Calculated properties

compound	space group	case	functional	remark	E<sub>f</sub> [eV]
Hf3ZrO8	I-42m	neutral O vacancy (next to 1 Hf and 1 Zr), 24-atom cell, from the pure elements	r2SCAN+rVV10	doubtful: it includes the strain energy of another functional's geometry	6.57
perovskite ZrLaNO<sub>2</sub>	-	neutral native O interstitial, relative to the pure elements, supercell of 40 atoms	DFT (PBEsol)	-	-1.25
ZnNi<sub>2</sub>Mn	P4/mmm, No. 123	neutral antisite Ni on the Mn sublattice, relative to the pure elements, supercell of 32 atoms	PET-OMat-S (machine-learned potential)	doubtful: it relaxed to a cell whose proportions differ from the given one's by over 8%	0.31
Zn3Al	I4/mmm	neutral Zn vacancy (site 1 of 2), 32-atom cell, Zn-rich	SevenNet-l3i5 (machine-learned potential)	-	0.18
Mg9In2Al	P4/mmm	neutral Al-on-In antisite, 48-atom cell, from the pure elements	PET-OMAD-S (machine-learned potential)	-	0.48
Sn<sub>2</sub>CoZr<sub>6</sub>	P-62m, No. 189	neutral Sn vacancy, relative to the pure elements, supercell of 27 atoms	MACE-MPA-0 (machine-learned potential)	-	3.26
ZnAg<sub>2</sub>Sc	P4mm, No. 99	neutral Sc vacancy, relative to the pure elements, supercell of 32 atoms	PET-MAD-S 1.6 (machine-learned potential)	-	1.97
GaAl6As6Sb	R3m	neutral Sb-on-Al antisite (site 4 of 6), 42-atom cell, from the pure elements	DFT (r2SCAN)	-	2.93
Al<sub>5</sub>In<sub>2</sub>P<sub>2</sub>As<sub>5</sub>	Cm, No. 8	neutral antisite P on the In sublattice (next to 4 As), relative to the pure elements, supercell of 42 atoms	DFT-LDA	doubtful: it includes the strain energy of another functional's geometry	2.00
Au<sub>2</sub>Ca<sub>2</sub>Ba	Cmc2<sub>1</sub>, No. 36	neutral antisite Ca on the Ba sublattice, relative to the pure elements, supercell of 30 atoms	WC	doubtful: it includes the strain energy of another functional's geometry	0.32
Ti<sub>8</sub>N<sub>4</sub>O	P-4m2, No. 115	neutral Ti vacancy (next to 1 N and 2 O), relative to the pure elements, supercell of 26 atoms	DFT (r2SCAN)	-	2.46
Pt4Cu2Al9	P3m1	neutral Al vacancy (site 8 of 9), 45-atom cell, from the pure elements	r2SCAN+D3(BJ)-ATM+SOC	doubtful: it includes the strain energy of another functional's geometry	2.23
Zn<sub>2</sub>Rh<sub>2</sub>Ba	I4/mmm, No. 139	neutral native Rh interstitial, relative to the pure elements, supercell of 25 atoms	DFT (r2SCAN)	-	0.89
AlGaScN<sub>3</sub>	Cmc2<sub>1</sub>, No. 36	neutral antisite Sc on the Al sublattice, relative to the pure elements, supercell of 24 atoms	DFT (PBEsol)	-	-0.20
ZnCd<sub>5</sub>S<sub>6</sub>	Pm, No. 6	neutral S vacancy (site 2 of 6), relative to the pure elements, supercell of 24 atoms	DFT (r2SCAN)	-	2.93
InLa<sub>3</sub>O<sub>3</sub>	C2/m, No. 12	neutral La vacancy (site 1 of 3), relative to the pure elements, supercell of 28 atoms	DFT (PBEsol)	doubtful: it relaxed to a cell whose proportions differ from the given one's by over 8%	2.89
Hf2TiInC	P4/mmm	neutral C vacancy, 30-atom cell, from the pure elements	DFT (r2SCAN)	-	2.40
ordered In<sub>0.875</sub>Ga<sub>0.125</sub>P<sub>0.875</sub>As<sub>0.125</sub>	Pm, No. 6	neutral In vacancy (site 6 of 7), relative to the pure elements, supercell of 32 atoms	DFT (r2SCAN)	-	4.68
AuNiV<sub>2</sub>	P4/mmm, No. 123	neutral Au vacancy, relative to the pure elements, supercell of 32 atoms	PET-OMat-S (machine-learned potential)	-	2.48
GaIn<sub>2</sub>P<sub>2</sub>As	Pm, No. 6	neutral P vacancy (site 4 of 4), relative to the pure elements, supercell of 24 atoms	WC	doubtful: it includes the strain energy of another functional's geometry	2.44
Cs5AuO2Se	P4/mmm	neutral Se-on-Au antisite, 36-atom cell, from the pure elements	hybrid DFT (HSE06)	doubtful: it includes the strain energy of another functional's geometry	0.31
Bi<sub>3</sub>AgO<sub>4</sub>Br<sub>2</sub>	Amm2, No. 38	neutral Br vacancy (20-fold site), relative to the pure elements, supercell of 30 atoms	SCAN+rVV10	doubtful: it includes the strain energy of another functional's geometry	3.50
In<sub>2</sub>Ni<sub>6</sub>N	P4/mmm, No. 123	neutral Ni vacancy (12-fold site), relative to the pure elements, supercell of 36 atoms	r2SCAN+rVV10	-	0.71
CaAuCuGe2	I-4m2	neutral Au vacancy, 25-atom cell, from the pure elements	r2SCAN-L	doubtful: it includes the strain energy of another functional's geometry	0.47